the reaction MoO2Cl2* → MoOCl2* + O* on Mo(110) was studied in optB88-vdW//rev-vdW-DF2 (remark: this method puts whole depositions too far uphill), where its reaction energy (each species adsorbed separately) equals -0.39 eV.

The reaction Ru(PhEt)(Et-chd) → C16H21Ru* + H* (by C-H scission; Ru(PhEt)(Et-chd) = (1-ethyl-1,4-cyclohexadiene)(ethylbenzene)ruthenium) on native copper oxide modeled as Cu₂O(100) with 5.6 bridging OH nm⁻² (1.43 nm² surface unit cell) was studied in rev-vdW-DF2//r2SCAN+rVV10 (remark: not checked against measurements), where its reaction energy (from the separated reactants to the adsorbed products) equals 0.40 eV.

*SiBrCl → *SiBr + *Cl on TaSi₂(101̄2) (Si-terminated) was studied in optB88-vdW//rev-vdW-DF2 (remark: not checked against measurements), where its reaction energy (each species adsorbed separately) equals -0.64 eV.

*Ta(C₂H₅)(CH₃)₃Cl → *Ta(C₂H₄)(CH₃)₃Cl + *H on Al₃Ta(110) (Al-terminated) was studied in optB88-vdW//rev-vdW-DF2 (remark: this method puts whole depositions too far uphill), where its reaction energy (each species adsorbed separately) equals 0.45 eV.

The reaction Mg-O + H2O → Mg-OH + H-O of one molecule with one Mg-O bond in amorphous phase of MgSiO₃ (lowest of all such bonds tested) was studied in rev-vdW-DF2 on r2SCAN+rVV10 geometries (remark: the same calculation in r2SCAN+rVV10 missed its lab check on reaction energies; a learned potential made the glass; the search is unsure in glasses with a metal; the attacked bond doesn't fully break), where its reaction energy (from the free gas and the empty glass, negative if favourable) equals -0.83 eV.

Within RPBE//rev-vdW-DF2, the reaction Ir(acac)* → Ir(CH3C(O)CHC(CH2)O)* + H* on Si-terminated IrSi(011) (axes b < a < c) (acac: acetylacetonate) (remark: this method puts whole depositions too far uphill) is found to have a reaction energy (each species adsorbed separately) of 0.12 eV.

Within optB88-vdW//rev-vdW-DF2, the reaction SiF2I2* → SiF2I* + I* on Co/Si-terminated CoSi(100) (remark: not checked against measurements) is found to have a reaction energy (each species adsorbed separately) of -1.53 eV.

Within rev-vdW-DF2, the fragmentation of surface-bound CHCCH into surface-bound CHC and CH on the silicon-terminated (101̄1) face of MoSi₂ in its hexagonal form (remark: not checked against measurements) is found to have a reaction energy (each species adsorbed separately) of 0.28 eV.

the surface step SiH₂I₂(ads) → SiH₂I(ads) + I(ads) on CsCl-structured RuSi(110) with mixed Ru/Si termination was studied in RPBE//rev-vdW-DF2 (remark: not checked against measurements), where its reaction energy (each species adsorbed separately) equals -0.48 eV.

The reaction N-H* + Si(nPr)(OMe)3 → N-Si(nPr)(OMe)2* + MeOH (Si(nPr)(OMe)3 = trimethoxy(propyl)silane) on amorphous Si3N4 with 4.3 NH2 and 4.3 NH per nm² (1.16 nm² cell) was studied in HSE06-D3(BJ)//r2SCAN+rVV10 (remark: not checked against measurements; its edge-sharing tetrahedra may be unusually reactive; one patch of a glass that a learned potential made; the slab has a lower form), where its reaction energy (from the separated reactants to the adsorbed products) equals -0.83 eV, its reaction energy (from the separated reactants to the separated products) equals -0.33 eV and its desorption energy of the gaseous product equals 0.50 eV.

Within rev-vdW-DF2//r2SCAN+rVV10, the reaction [C2H3O2]* + HfCp2Cl2 → Cl* + [C2H3O2]Hf(C5H5)2Cl (HfCp2Cl2 = dichlorobis(cyclopentadienyl)hafnium) at a full inhibitor layer of acetic acid (bound by AcOH + OH* → C2H3O2* + H2O; 3.4 per nm²) on a-SiO₂ (4.1 OH/nm²) (1.45 nm² surface unit cell) (remark: not checked against measurements; one patch of a glass that a learned potential made; the slab has a lower form) is found to have a reaction energy (from the separated reactants to the separated products) of 0.35 eV.

Within rev-vdW-DF2//r2SCAN+rVV10, the reaction [C4H7O]* + Hf(NEtMe)4 → NEtMe* + [C4H7O]Hf(NEtMe)3* (Hf(NEtMe)4 = tetrakis(ethylmethylamido)hafnium) at a full inhibitor layer of butanal (bound by butanal → C4H7O* + ½ H2; 4.0 per nm²), less one molecule per cell, on bare W(110) (1.48 nm² cell) (remark: not checked against measurements) is found to have a reaction energy (from the separated reactants to the adsorbed products) of 0.10 eV.

Within RPBE//r2SCAN+rVV10, the reaction H* + H* → H2(g) (recombinative desorption) at the two atoms of one dimer (Si-H and Si-H) on H-covered Si(001)-2×1, with one Ge atom in the nearest like top site that isn't bonded to the site (surface cell area 2.36 nm²) (remark: not checked against measurements) is found to have a reaction energy (to the separated products) of 1.84 eV, a reaction energy (to the adsorbed products, before desorption) of 1.86 eV and a desorption energy of the gaseous product of -0.02 eV.

Within r2SCAN+rVV10//rev-vdW-DF2, the reaction Al(EtCp)(CH3)* → Al(CH3)* + (EtCp)* on Al-terminated RuAl(100) (remark: this method puts whole depositions too far uphill) is found to have a reaction energy (each species adsorbed separately) of 0.60 eV.

the reaction CH3O* → CH3* + O* on Al/Ir-terminated IrAl(110) was studied in RPBE//rev-vdW-DF2 (remark: not checked against measurements), where its reaction energy (each species adsorbed separately) equals -0.27 eV.

Within r2SCAN+rVV10//rev-vdW-DF2, Mo(NH₂)I₂* dissociation to Mo(NH)I₂* and H* on the Mo/N termination of β-Mo₂N(001) (remark: this method puts whole depositions too far uphill; the program warned about an electronic state) is found to have a reaction energy (each species adsorbed separately) of 0.10 eV.

The reaction Si-C + NH3 → Si-NH2 + H-C of one molecule with one Si-C bond in organosilicate glass (SiCOH) with CH2 as a quarter of its bridges (modelled as Si32C16O48H32) (lowest found in a search over such bonds) was studied in r2SCAN on r2SCAN+rVV10 geometries (remark: the same calculation in r2SCAN+rVV10 missed its lab check on reaction energies; the glass is a bond-switching model), where its reaction energy (from the free gas and the empty glass, negative if favourable) equals -0.46 eV.

Within r2SCAN+rVV10, the etch step (*Ge)3GeCl + H(g) → (*Ge)2GeHCl + *Ge• (H• breaking the Ge-Ge back bond) on Ge(111) with one Cl on each top Ge atom (surface unit cell of 1.25 nm²) (remark: not checked against measurements; its electronic state is in doubt) is found to have a reaction energy (from the separated reactants to the product) of -0.72 eV.

Within r2SCAN+rVV10//rev-vdW-DF2, the reaction Ru(tmm)* → Ru* + tmm* on Ru(10-11) (tmm: trimethylenemethane) (remark: this method puts whole depositions too far uphill) is found to have a reaction energy (each species adsorbed separately) of 0.00 eV.

*SiBrCl₂ → *SiCl₂ + *Br on Mo₃Si(110) (Si-terminated) was studied in RPBE//rev-vdW-DF2 (remark: not checked against measurements), where its reaction energy (each species adsorbed separately) equals 0.09 eV.

Within RPBE//rev-vdW-DF2, the reaction Rh(hfac)(CO)2* → Rh(hfac)(CO)* + CO* on Rh(111) (hfac: hexafluoroacetylacetonate) (remark: this method puts whole depositions too far uphill) is found to have a reaction energy (each species adsorbed separately) of -0.15 eV.

Within RPBE//r2SCAN+rVV10, the etch step *NbBr + *Br → NbBr2(g) (the Nb is an adatom, and takes Br from the terrace) on Nb(110) with 3.3 Br per nm² on its terrace (1.23 nm² cell) (remark: not checked against measurements; the open-shell product is less sure) is found to have a reaction energy (to the separated products) of 3.75 eV and a desorption energy of the gaseous product of 3.87 eV.

the reaction CH3N(CH)NH2* → CH3NCH* + NH2* on Co(0001) was studied in r2SCAN+rVV10//rev-vdW-DF2 (remark: not checked against measurements), where its reaction energy (each species adsorbed separately) equals -1.66 eV.

CH₃N(CH₃)CHC(CH₂)O_ad → CH₃N(CH₂)CHC(CH₂)O_ad + H_ad on δ-Ni₂Si (100) (Ni-terminated, axes b < a < c) was studied in r2SCAN+rVV10//rev-vdW-DF2 (remark: not checked against measurements), where its reaction energy (each species adsorbed separately) equals 0.37 eV.